DFT results

beta-Ga2O3 [C2/m], Ge on Ga's site next to interstitial H, in its lowest form at each charge by r2SCAN meta-GGA (remark: not checked against measurements) → lowest eigenvalue of the elastic dipole tensor in charge state 0 (positive for lattice expansion) -0.7 eV, intermediate eigenvalue of the elastic dipole tensor in charge state 0 (positive for lattice expansion) 5.4 eV, largest principal value of the elastic dipole tensor in charge state 0 (positive for lattice expansion) 7.7 eV
atomic Cl adsorbed on hydroxylated monoclinic ZrO2(001), with 7.5 bridging OH per nm², coverage 0.93 per nm² by HSE06-D3//r²SCAN+rVV10 (remark: not checked against measurements) → adsorption energy (negative if bound) -1.18 eV, E$_{ads}$ (vs. ½ Cl$_{2}$) 0.14 eV
aqueous half-reaction [VOF4(H2O)]⁻ + e⁻ ⇌ [VOF4]²⁻ + H2O by ωB97M-V/SMD//B3LYP-D4 with no outer waters and a literature proton hydration energy (remark: this method missed its lab check; the method's mean absolute error on like measurements is 0.49 V) → E⁰ vs. standard hydrogen electrode 0.82 V
SiO$_{2}$(101) surface in the α-cristobalite phase with a silanol number of 4.9 OH/nm² (single silanols), etch step (*O)Si(CH3)3 + H2O(g) → *OH + Si(CH3)3(OH)(g) (H2O breaking the last Si-O back bond), 1.63 nm² cell by r²SCAN+rVV10 → highest occupied level of the slab relative to the vacuum level before reaction -7.30 eV, E$_{LUMO}$ (slab, before reaction, vs. vacuum) -1.37 eV, Δμ$_{z}$ per cell (TS − initial surface, z pointing out of the surface) -0.09 e Å
AlMe3 adsorbed on bare 4H-SiC(11-20), coverage 0.93 per nm², intact by RPBE-D3//r²SCAN+rVV10 (remark: the same calculation in r2SCAN+rVV10 missed its lab check) → adsorption energy with respect to half a free trimethylaluminum dimer -2.43 eV
wurtzite AlN co-doped with Zn (4.17% of cation sites) and Ti (4.17% of cation sites), stress-free, one quasi-random Al44Zn2Ti2N48 cell by DFT-LDA (remark: the same calculation in r2SCAN+rVV10 missed its lab check) → ε$_{∞}$ perpendicular to c 4.71, out-of-plane optical dielectric constant (parallel to c) 5.00
Co at the Mo(110)/TiN(111) coincidence interface with Ti-terminated TiN, one solute atom per 0.98 nm², matched at 14:13 surface cells, rotated by 0.8°, TiN strained by 0.2% and -2.7% by DFT (PBEsol) (remark: the same calculation in r2SCAN missed its lab check; an idealized interface, with no sites tried inside the TiN) → change in ideal work of separation per segregant atom, Rice-Wang thermodynamic model, segregant on the TiN fracture surface (negative if embrittling) 0.23 eV
amorphous ternary oxide containing indium and gallium in a mole ratio of 1 to 5, O atom (neighbours Ga at 1.89 Å (which has 3 O), Ga at 1.93 Å (5 O), Ga at 1.94 Å (4 O); 2.62 Å from the defect) at an O vacancy holding one H (charge 0; as H on metal; the missing O was bonded to 3 Ga; nearest metals Ga at 1.8 Å, Ga at 1.9 Å, Ga at 2.2 Å, Ga at 3.3 Å and In at 3.9 Å) by LAK on r²SCAN geometries (remark: not checked against measurements; a learned potential made the glass; the structure isn't a minimum in HSE06; this form is never the stable one in HSE06) → ¹⁷O a$_{iso}$ -95.0 MHz, smallest-magnitude principal component of the oxygen-17 hyperfine interaction -86.0 MHz, ¹⁷O hyperfine tensor eigenvalue of second-largest magnitude -86.0 MHz, principal ¹⁷O HFCC (largest in magnitude) -114 MHz
wurtzite AlN co-doped with Ca (8.33% of cation sites) and Ti (8.33% of cation sites), (0001) film at 0% biaxial strain, one quasi-random Al40Ca4Ti4N48 cell, single domain by r²SCAN+rVV10 (remark: not checked against measurements) → elastic modulus C11 338 GPa, elastic modulus C12 141 GPa, elastic modulus C13 118 GPa, elastic modulus C33 298 GPa, elastic modulus C44 103 GPa
amorphous ternary oxide containing gallium and zinc in a mole ratio of 5 to 1, O atom (bonded to 3 Ga; 3.52 Å from the defect) at an O vacancy holding two H (charge 0; as two H on metals; the missing O was bonded to 2 Ga and 2 Zn; nearest metals Zn at 1.8 Å, Ga at 2.0 Å, Ga at 2.1 Å, Zn at 2.3 Å and Ga at 3.3 Å) by r2SCAN meta-GGA (remark: such values missed their lab check; a learned potential made the glass; the sign means little, as η is near 1) → ¹⁷O quadrupole coupling constant (C_Q) -4.11 MHz, electric-field-gradient (EFG) asymmetry η 0.96
the reaction cyclo[CH2CH2CH2CH2CH2CH]* → cyclo[CH2CH2CH2CH2CHCH]* + H* on Si-terminated Mo3Si(110) by rev-vdW-DF2 (remark: this method missed its lab check) → E$_{a}$ from the adsorbed reactant 1.17 eV
Ir adatom on free-standing O-doped 1H-WSe$_{2}$ monolayer (one upper-face Se replaced by O) by rev-vdW-DF2 on r²SCAN+rVV10 geometries (remark: not checked against measurements; the saddle is unconfirmed; a trap on the path costs more to leave; from below, a trap on the path costs more to leave) → permeation barrier through the sheet from the upper side, relative to the adsorption site where the atom lands 1.42 eV, E$_{b}$(bottom→top) through the sheet, referenced to the landing site 1.68 eV
H/Ge(001)-(2×1) with ε∥ = +1.5%, reaction H* + H* → H2(g) (recombinative desorption; both atoms leave one Ge atom) with both atoms from the first of two neighbouring top atoms that aren't dimerised (GeH-H and GeH-H), 2.64 nm² cell by r²SCAN+rVV10 (remark: not checked against measurements) → reaction energy including product desorption 0.93 eV, ΔE$_{rxn}$ (adsorbed products, before desorption) 1.01 eV
Li + Au system (two neutral atoms in free space), lowest electronic state found by scalar-relativistic r²SCAN → highest occupied molecular orbital energy at a separation of 0.9 Å -3.77 eV, highest occupied molecular orbital energy at a separation of 1 Å -3.80 eV, highest occupied molecular orbital energy at a separation of 1.1 Å -4.14 eV, highest occupied molecular orbital energy at a separation of 1.2 Å -4.61 eV, highest occupied molecular orbital energy at a separation of 1.3 Å -5.03 eV, highest occupied molecular orbital energy at a separation of 1.4 Å -5.32 eV
gas-phase reaction HfF2(OH)2 → HfF2(OH) + OH by a collision-limit estimate on CCSD(T)//PBE0-D3(BJ) (remark: not checked against measurements) → common logarithm of an upper bound on the high-pressure-limit rate constant in s⁻¹ at 200 °C -44.1, common logarithm of an upper bound on the high-pressure-limit rate constant in s⁻¹ at 300 °C -33.4, common logarithm of an upper bound on the high-pressure-limit rate constant in s⁻¹ at 400 °C -25.9
clean Ru(0001), surface Ru atom (bonded to 9 Ru, and to O of the adsorbate; level with the adsorbate-free surface's top heavy atom) beside intact adsorbed EtCOOH, coverage 0.99 per nm² by r²SCAN on r²SCAN+rVV10 geometries → net Bader charge of the ruthenium atom in the ground state 0.14 e, Ru Bader charge (core-hole state, incl. hole charge) -0.14 e
electron-induced cleavage of a free MoCl$_{2}$(OH) molecule into neutral MoCl$_{2}$, the OH⁺ fragment ion and 2 outgoing electrons by ωB97M-V//ωB97X-D3(BJ) (remark: not checked against measurements) → minimum energy thermochemically required for the reaction at 0 K 17.23 eV
rupture of the silicon–oxygen bond of the low-k organosilicate model compound Si(OSiH$_{3}$)$_{2}$(CH$_{3}$)-OSiH$_{3}$ by the NH$_{2}$O⁻ anion in an aqueous medium, 3 further explicit waters, etchant at 1 mol/L, associative path by LC-ωPBE-D3(BJ)/SMD//B3LYP-D4 (remark: this method missed its lab check; the change with temperature is unreliable) → log10 of the per-bond transition state theory rate in s⁻¹ at 80 °C in 1 M etchant 3.6
a-InGaZnO$_{4}$ obtained at a quenching rate of 270 K ps⁻¹, O atom (bonded to 1 In and 3 Zn; 3.93 Å from the defect) at interstitial H (charge -1; as a hydroxyl; nearest metals Ga at 2.3 Å, Ga at 2.3 Å, Zn at 2.4 Å, Zn at 2.5 Å and In at 3.2 Å) by HSE06 on r²SCAN geometries (remark: such values missed their lab check; a learned potential made the glass; metals trap two of the electrons, and in HSE06 such forms are almost never as stable as charge +1; includes a lasting rearrangement of the glass) → ¹⁷O quadrupole coupling constant (C_Q) 2.70 MHz
amorphous HfF$_{4}$, reaction Hf* + 4 F* + 3 Hhfac(g) → Hf vacancy + HfF(hfac)3(g) + 3 HF(g) at a top Hf atom (originally bonded to 6 F), 1.39 nm² cell by rev-vdW-DF2//r²SCAN+rVV10 (remark: r2SCAN+rVV10 missed its lab check on which materials etch; one site of one small amorphous model) → overall reaction energy per atom removed 1.97 eV
titanium disilicide [Fddd, No. 70], Ti randomly substituted for Si, 11.9 per 100 lattice sites, or 18% of the Si sites by r²SCAN on PBEsol geometries (remark: a cell changed shape, which a film might not allow) → density of states at the Fermi level 0.58 states/(eV atom)
S on Se's site in free-standing monolayer WSSe (Janus 2H) by rev-vdW-DF2 (remark: not checked against measurements) → formation energy when neutral (from α-S and solid Se) -0.57 eV
threefold-coordinated Si atom bonded to two Si and one O, close to the HfO$_{2}$/Si(001) interface, 0.5 Å into the Si from interface 1, the upper (001) face of Si against HfO2 by HISS (remark: one site in one model; the same calculation in HSE06 failed its lab check) → thermodynamic transition level ε(+1/0) relative to the Si valence band maximum 0.42 eV, thermodynamic transition level ε(0/-1) relative to the Si valence band maximum 1.36 eV
MoO$_{2}$Br$_{2}$* + H* → MoO$_{2}$Br* + HBr* on Mo(110) (5.3 H/nm² precoverage), 1.12 nm² cell by harmonic transition-state theory on rev-vdW-DF2 (remark: this method missed its lab check on clean surfaces' barriers; it may split as it lands; no saddle, and the path may rise further; may be too fast, as any rise to the separated fragments isn't counted) → log10 of the forward rate constant in s⁻¹ at 200 °C, per site at unit coverages -12.3, log10 of the forward rate constant in s⁻¹ at 300 °C, per site at unit coverages -7.7, log10 of the forward rate constant in s⁻¹ at 400 °C, per site at unit coverages -4.5